r²SCAN+rVV10 gives a free-standing α-Al2O3(01-12) slab (corundum, R-3c) with 8 cation layers (indexed with a = 4.8 Å, b = 4.8 Å, c = 13.0 Å, coverage of 2 HF per 24 Å² on each surface) (remark: not checked against measurements) an interlayer relaxation between cation layers 1 and 2 relative to the bulk (numbered from the surface, averaged over both faces) of 6.5 %, an interlayer relaxation between cation layers 2 and 3 relative to the bulk (numbered from the surface, averaged over both faces) of -1.4 %, an interlayer relaxation between cation layers 3 and 4 relative to the bulk (numbered from the surface, averaged over both faces) of 0.7 % and an interlayer relaxation between cation layers 4 and 5 relative to the bulk (numbered from the surface, averaged over both faces) of -0.1 %. r²SCAN+rVV10 gives an isolated slab with 8 metal-atom layers built from bulk P21/c ZrO2 in the (-111) orientation (4 O per face in a 44 Å² surface unit cell, each replaced with 2 F) (remark: not checked against measurements) an interlayer relaxation between cation layers 1 and 2 relative to the bulk (numbered from the surface, averaged over both faces) of 4.9 %, an interlayer relaxation between cation layers 2 and 3 relative to the bulk (numbered from the surface, averaged over both faces) of 0.1 %, an interlayer relaxation between cation layers 3 and 4 relative to the bulk (numbered from the surface, averaged over both faces) of 0.2 % and an interlayer relaxation between cation layers 4 and 5 relative to the bulk (numbered from the surface, averaged over both faces) of 0.1 %. r²SCAN+rVV10 predicts that a free-standing (0001) film of 8 cation layers cut from layered hexagonal (P63/mmc) GaN (indices defined for lattice constants 3.3, 3.3, 4.7 Å, nothing adsorbed) (remark: this method missed its lab check) has an interlayer relaxation between cation layers 1 and 2 relative to the bulk (numbered from the surface, averaged over both faces) of -4.1 %, an interlayer relaxation between cation layers 2 and 3 relative to the bulk (numbered from the surface, averaged over both faces) of 0.9 %, an interlayer relaxation between cation layers 3 and 4 relative to the bulk (numbered from the surface, averaged over both faces) of -0.3 % and an interlayer relaxation between cation layers 4 and 5 relative to the bulk (numbered from the surface, averaged over both faces) of 0.2 %. r²SCAN+rVV10 predicts that a freestanding (110)-oriented tetragonal Hf0.5Zr0.5O2 (P42/nmc) thin film with a thickness of 6 cation layers (Miller indices referred to a 3.6 × 3.6 × 5.2 Å cell, alternating Hf and Zr planes, under -3% biaxial strain, clean surfaces) (remark: this method missed its lab check; it may have no barrier to the lower form; only metastable) has an interlayer relaxation between cation layers 1 and 2 relative to the bulk (numbered from the surface, averaged over both faces) of 3.1 %, an interlayer relaxation between cation layers 2 and 3 relative to the bulk (numbered from the surface, averaged over both faces) of 1.1 % and an interlayer relaxation between cation layers 3 and 4 relative to the bulk (numbered from the surface, averaged over both faces) of 0.5 %. r²SCAN+rVV10 gives a freestanding (112)-oriented tetragonal HfO2 (P42/nmc) thin film with a thickness of 8 cation layers (3.6 × 3.6 × 5.2 Å cell setting, each surface with 1 × (2 N in place of 3 O) per 36 Å² cell) (remark: not checked against measurements; the film left that phase as it relaxed, and what it became depends on the search) a relative change in interlayer spacing from the bulk value for cation layers 1 and 2 (layer 1 at the face with the higher vacuum level) of -18.0 %, a relative change in interlayer spacing from the bulk value for cation layers 2 and 3 (layer 1 at the face with the higher vacuum level) of 6.8 %, a relative change in interlayer spacing from the bulk value for cation layers 3 and 4 (layer 1 at the face with the higher vacuum level) of 7.7 %, a relative change in interlayer spacing from the bulk value for cation layers 4 and 5 (layer 1 at the face with the higher vacuum level) of 6.8 %, a relative change in interlayer spacing from the bulk value for cation layers 5 and 6 (layer 1 at the face with the higher vacuum level) of 7.6 % and a relative change in interlayer spacing from the bulk value for cation layers 6 and 7 (layer 1 at the face with the higher vacuum level) of 7.0 %. r²SCAN+rVV10 predicts that a free-standing (110) film of 4 cation layers cut from rutile (P42/mnm) TiO2 (at +2% biaxial strain, bare) (remark: this method missed its lab check) has an interlayer relaxation between cation layers 1 and 2 relative to the bulk (numbered from the surface, averaged over both faces) of 0.6 % and an interlayer relaxation between cation layers 2 and 3 relative to the bulk (numbered from the surface, averaged over both faces) of 2.1 %. r²SCAN+rVV10 gives a free-standing (0001) film of 4 cation layers cut from hexagonal (P-3m1) La2O3 (Miller indices referred to a 3.9 × 3.9 × 6.1 Å cell, under +2% biaxial strain, clean surfaces) (remark: this method missed its lab check) an interlayer relaxation between cation layers 1 and 2 relative to the bulk (numbered from the surface, averaged over both faces) of 0.0 % and an interlayer relaxation between cation layers 2 and 3 relative to the bulk (numbered from the surface, averaged over both faces) of 0.1 %. r²SCAN+rVV10 predicts that a substrate-free film of 3 cation layers cut parallel to (11-20) from a wurtzite-type AlN crystal (P63mc) (pristine surface) (remark: this method missed its lab check) has an interlayer relaxation between cation layers 1 and 2 relative to the bulk (numbered from the surface, averaged over both faces) of -9.8 %.